DFT results

Q: What does optB88-vdW give for NbVAu (space group Cmmm)?
A: The near-Fermi-level density of states (DOS, window half-width ≈ 0.4 eV) is 0.790 states/eV per atom.

Q: What does N12 give for C6HfMo2Ta4Zr (space group Pm)?
A: The near-Fermi-level density of states (DOS, window half-width ≈ 0.4 eV) is 0.332 states/eV per atom.

Q: What does mBEEF give for Ti-site Ta (Ta_Ti) in In3Rh2Ti3 (space group P-62m) (substitution level 1/9)?
A: The near-Fermi-level density of states (DOS, window half-width ≈ 0.4 eV) is 0.588 states/eV per atom.

Task: estimate the HSE06 result for Fe substituting for V (site 2 of 4) in ZrNb3V8 (space group P3m1) (1 in 24).
Answer: near-Fermi-level density of states (DOS, window half-width ≈ 0.4 eV) 0.744 states/eV per atom

Q: What does BEEF-vdW give for Co-site Ru (Ru_Co) in CoHfMoTi (space group F-43m) (substitution level 1/8)?
A: The near-Fermi-level density of states (DOS, window half-width ≈ 0.4 eV) is 0.980 states/eV per atom.

Q: What does vdW-DF3-opt1 give for Al8Nb (space group C2/m) (mid pair)?
A: The near-Fermi-level density of states (DOS, window half-width ≈ 0.4 eV) is 0.439 states/eV per atom.

Q: What does SOGGA11 give for Rh2ZnB (space group P21/m)?
A: The near-Fermi-level density of states (DOS, window half-width ≈ 0.4 eV) is 0.378 states/eV per atom.

Task: estimate the PBEsol result for a neutral Te interstitial in GeBiSbTe4 (space group P2) (28-atom cell).
Answer: near-Fermi-level density of states (DOS, window half-width ≈ 0.4 eV) 0.428 states/eV per atom

Q: What does r2SCAN give for Nb substituting for Ga in Ti2GaN (space group P63/mmc) (1 in 8)?
A: The near-Fermi-level density of states (DOS, window half-width ≈ 0.4 eV) is 0.470 states/eV per atom.

Task: estimate the r2SCAN result for a neutral Ru interstitial in Ta2RuCoSi2 (space group R-3m) (24-atom cell).
Answer: near-Fermi-level density of states (DOS, window half-width ≈ 0.4 eV) 0.417 states/eV per atom

Q: What does mBEEF give for CuInY (space group P-62m)?
A: The near-Fermi-level density of states (DOS, window half-width ≈ 0.4 eV) is 0.483 states/eV per atom.

Task: estimate the r2SCAN result for AlCr3Hf2 (space group R-3m).
Answer: near-Fermi-level density of states (DOS, window half-width ≈ 0.4 eV) 1.043 states/eV per atom

Task: estimate the HSE06 result for WRu2Ga (space group P4/mmm).
Answer: near-Fermi-level density of states (DOS, window half-width ≈ 0.4 eV) 0.444 states/eV per atom

Q: What does AM05 give for Ni4PdTi (space group F-43m)?
A: The near-Fermi-level density of states (DOS, window half-width ≈ 0.4 eV) is 1.160 states/eV per atom.

Q: What does BEEF-vdW give for Al2NiO8Pt (space group Pmmm)?
A: The near-Fermi-level density of states (DOS, window half-width ≈ 0.4 eV) is 0.587 states/eV per atom.

Task: estimate the BEEF-vdW result for Al3Cu3Ni2 (space group P-62m).
Answer: near-Fermi-level density of states (DOS, window half-width ≈ 0.4 eV) 0.305 states/eV per atom

Q: What does AM05 give for ordered Sc4.5Al1.5N (space group P-3m1)?
A: The near-Fermi-level density of states (DOS, window half-width ≈ 0.4 eV) is 0.771 states/eV per atom.

Task: estimate the r²SCAN+SOC result for Ag4GeSb3Te8 (space group R-3m).
Answer: near-Fermi-level density of states (DOS, window half-width ≈ 0.4 eV) 0.275 states/eV per atom

Task: estimate the vdW-DF-cx result for Ga substituting for Ir (13-fold site) in Ir3Si (space group I4/mcm) (1 in 24).
Answer: near-Fermi-level density of states (DOS, window half-width ≈ 0.4 eV) 0.559 states/eV per atom

Q: What does r2SCAN give for Nb-site W (W_Nb) in CrNNb (space group P4/nmm) (substitution level 1/8)?
A: The near-Fermi-level density of states (DOS, window half-width ≈ 0.4 eV) is 0.384 states/eV per atom.

Task: estimate the HSE06 result for Mo substituting for Ta (site 2 of 3) in Ta3MnGa2C2 (space group P3m1) (1 in 12).
Answer: near-Fermi-level density of states (DOS, window half-width ≈ 0.4 eV) 0.258 states/eV per atom, spin polarization near EF 4.99 % and highest spin moment of any atom 3.676 μ_B

Q: What does PBEsol give for a neutral Cu vacancy (V_Cu) (site 2 of 4) in AuCu9Pt2 (space group P4/mmm) (48-atom supercell)?
A: The near-Fermi-level density of states (DOS, window half-width ≈ 0.4 eV) is 0.375 states/eV per atom.

Q: What does optB88-vdW give for a neutral Sb-on-Ga antisite defect (Sb_Ga) in AsBGaSb (space group Pmm2) (32-atom supercell)?
A: The near-Fermi-level density of states (DOS, window half-width ≈ 0.4 eV) is 0.181 states/eV per atom.

Task: estimate the r2SCAN result for Ba substituting for Ca (12-fold site) in SrCa8Mg4 (space group I4/mmm) (12.5% Ba).
Answer: near-Fermi-level density of states (DOS, window half-width ≈ 0.4 eV) 0.962 states/eV per atom

Q: What does r2SCAN give for B-site S (S_B) (site 4 of 4) in B4Nb3Ti (space group Pmm2) (substitution level 1/16)?
A: The near-Fermi-level density of states (DOS, window half-width ≈ 0.4 eV) is 0.235 states/eV per atom.

Task: estimate the r²SCAN+SOC result for Pd3Ag2Sn (space group P2/m).
Answer: near-Fermi-level density of states (DOS, window half-width ≈ 0.4 eV) 0.315 states/eV per atom

Task: estimate the r2SCAN result for MoPd8 (space group I4/mmm).
Answer: near-Fermi-level density of states (DOS, window half-width ≈ 0.4 eV) 0.886 states/eV per atom

Q: What does r2SCAN give for Al-site Ga (Ga_Al) in Al2MgPt9 (space group P4/mmm) (substitution level 1/8)?
A: The near-Fermi-level density of states (DOS, window half-width ≈ 0.4 eV) is 0.622 states/eV per atom.

Q: What does HSE06 give for Mo-site vanadium in CuMoZr2 (space group Fm-3m) (substitution level 1/8)?
A: The near-Fermi-level density of states (DOS, window half-width ≈ 0.4 eV) is 0.589 states/eV per atom, the spin polarization near EF is -2.07 % and the highest spin moment of any atom is 2.708 μ_B.

Task: estimate the r²SCAN+SOC result for a neutral H interstitial (H_i) in C2HfNTi2 (space group I4mm) (30-atom supercell).
Answer: near-Fermi-level density of states (DOS, window half-width ≈ 0.4 eV) 0.257 states/eV per atom

Q: What does optPBE-vdW give for Co substituting for Ni in Mo3Ni (space group Pm-3n) (1 in 8)?
A: The near-Fermi-level density of states (DOS, window half-width ≈ 0.4 eV) is 1.124 states/eV per atom.

Task: estimate the PBEsol result for Al4AuPt (space group P4/mmm).
Answer: near-Fermi-level density of states (DOS, window half-width ≈ 0.4 eV) 0.361 states/eV per atom